Calculated properties

an extra Y atom in amorphous Ru46W28N26, relaxed from the largest voids, mean over sites by r²SCAN (remark: a learned potential made the glass) -> electrons lost by Y at the lowest-barrier hop's transition state (Bader analysis) 1.82 e, QTAIM atomic volume of Y at the saddle point of the hop with the smallest migration barrier 13.0 Å³, local moment on the Y atom at the top of the lowest migration barrier 0 μB, nearest-neighbor distance of Y at the saddle point of the lowest-barrier hop 2.27 Å